FeGeMn (No. 59), (010) slab, d_slab = 7.5 Å
functional: LDA
magnetic moment: 1.7 μB/atom

A15 V3Ir (Pm-3n), Zr substituting for V, 1 in 24
functional: r2SCAN+SOC
density of states within about 0.4 eV of the Fermi level: 0.721 states/eV per atom

In5AlAs4Sb2 (Pm)
functional: r2SCAN
volume: 30 Å³/atom

ordered Hf0.5ZrTi0.5N (No. 38), (010) slab, d_slab = 3.8 Å
functional: PBEsol
work function: 3.6 eV

Sc5In2AlN8 (P2/m), neutral Sc-on-In antisite (site 2 of 2), 32-atom cell, from the pure elements
functional: PBEsol
formation energy: -4.5 eV

cubic double perovskite AlO6Sr2Ta, H on the O site, 1 out of 24
functional: PBEsol+SOC
remark: doubtful: the moment doesn't fit the electron count, so bands are partly filled on this k-mesh
net spin moment of the cell: 0.900 μB
largest spin moment on one atom: 0.430 μB
largest orbital moment on one atom, in size: 0.330 μB

K3H2F (Immm)
functional: PBEsol
volume: 21 Å³/atom

Y2Pt4InGa3 (P-4m2), neutral Ga vacancy (5-fold site), 30-atom cell, from the pure elements
functional: TM
remark: doubtful: it includes the strain energy of another functional's geometry
formation energy: 2.2 eV

CO2Ti6 (No. 58), (001) slab, d_slab = 17.8 Å
functional: HSE06
work function: 3.0 eV

AgAl3Ti (No. 160), neutral interstitial Al, simulation box of 35 atoms
functional: r2SCAN
largest shift of a host atom: 0.839 Å

ordered Ba0.75Ca0.25Se (No. 65), Sb on the Se site (next to 5 Ba and 1 Ca), 1 out of 16
functional: HSE06
calculated widest gap near the Fermi level: 0.932 eV
calculated gap between filled and empty levels: 0.629 eV
net spin moment of the cell: 1 μB
largest spin moment on one atom: 0.535 μB

Zr3FeAl3Si2 (P31m), neutral Fe-on-Zr antisite, 27-atom cell
functional: LDA
density of states within about 0.4 eV of the Fermi level: 0.623 states/eV per atom
spin polarisation near the Fermi level: -16.36 %
net spin moment of the cell: 3.031 μB
largest spin moment on one atom: 2.472 μB

F3PdTl (No. 221)
functional: LDA
density of states within about 0.4 eV of the Fermi level: 0.278 states/eV per atom

Ga3Al2N3As2 (R3m)
functional: PET-OMat-S (machine-learned potential)
formation energy: -0.3 eV/atom

Al3Rh4Ti (No. 123), neutral vacant Al site (site 2 of 3), 32-atom cell, μi = μi(pure element)
functional: HSE06
remark: doubtful: it includes the strain energy of another functional's geometry
formation energy: 2.4 eV

AuBr6Cs2Cu (No. 139), (100) slab, d_slab = 7.5 Å
functional: HISS+SOC
ionization potential: 7.1 eV

Rh5TiZn2 (No. 139)
functional: PBEsol
volume: 13 Å³/atom

CaLaPTe (No. 160)
functional: SevenNet-0 (machine-learned potential)
lowest optical phonon at the zone centre (negative if imaginary): 82.12 cm⁻¹

ordered Ba0.5Sr0.5Ga2Te4 (No. 21)
functional: r2SCAN
formation energy: -0.9 eV/atom

BiGaZn (No. 216), (110) slab, d_slab = 9.3 Å
functional: r2SCAN
ionization potential: 4.1 eV

CGeSi4Sn2 (No. 115)
functional: r2SCAN
volume: 21 Å³/atom

MnSbTe (No. 14)
functional: WC
density of states within about 0.4 eV of the Fermi level: 0.648 states/eV per atom
spin polarisation near the Fermi level: -57.64 %
largest spin moment on one atom: 1.630 μB

HfO2 (P42/nmc), Co substituting for Hf, 25% Co
functional: PBEsol
calculated widest gap near the Fermi level: 2.043 eV
calculated gap between filled and empty levels: 0.000 eV
observed: undoped HfO2 (amorphous): band gap 5.7 eV (electron energy loss spectroscopy)

CoTi2Zn (No. 123), (110) slab, d_slab = 4.2 Å
functional: r2SCAN
mean distance to the nearest neighbour: 2.416 Å
distance between the film's outermost nuclei: 2.184 Å
shortest distance between two atoms: 2.322 Å

CdInSbTe (No. 160), Si on the Sb site, 1 out of 7
functional: r2SCAN+D3(BJ)-ATM+SOC
remark: doubtful: it includes the strain energy of another functional's geometry
substitution energy: 1.4 eV

AuLaO3 (No. 11), (100) slab, d_slab = 11.4 Å
functional: SevenNet-l3i5 (machine-learned potential)
surface energy: 0.5 J/m2

Sn2Ta (No. 70), (100) slab, d_slab = 4.2 Å
functional: PBEsol
surface energy: 1.5 J/m2

ordered VW0.5Mo0.5S4 (No. 187), neutral Mo-on-vanadium antisite defect, simulation box of 36 atoms
functional: optPBE-vdW
density of states within about 0.4 eV of the Fermi level: 0.312 states/eV per atom
spin polarisation near the Fermi level: -10.73 %
net spin moment of the cell: 2.429 μB
largest spin moment on one atom: 0.763 μB

ordered K0.5Rb0.5CdF3 (No. 225)
functional: WC
remark: doubtful: it includes the strain energy of another functional's geometry
energy of mixing from RbCdF3 and KCdF3 in the Pm-3m structure: 0.205 meV/atom

BNi6Si2 (No. 157), neutral vacant Si site, simulation box of 27 atoms
functional: r2SCAN
density of states within about 0.4 eV of the Fermi level: 0.639 states/eV per atom

Hf5Te4 (No. 87), Sr on the Hf site (13-fold site), 1 out of 15
functional: r2SCAN
density of states within about 0.4 eV of the Fermi level: 0.602 states/eV per atom

NaAuPbTe2 (P-1), neutral Te vacancy, 30-atom cell, from the pure elements
functional: PBEsol
formation energy: 1.6 eV